Simulation summary

compound & symmetry & method & calculated energy gap [eV] \\
\hline
SnGeTe2 & Cm & GGA-PBE & 0.32 \\